Calculated properties

DFT (r2SCAN) gives Al1 C2 Hf4 O1 (P-6m2, #187) a reflectivity at 450 nm of 44 %, a reflectivity at 550 nm of 52 %, a reflectivity at 633 nm of 56 % and a reflectivity at 650 nm of 55 %.
r2SCAN+U predicts that F3 O3 V2 (P1, #1) has a ΔE to next VB (same spin) of 0.03 eV.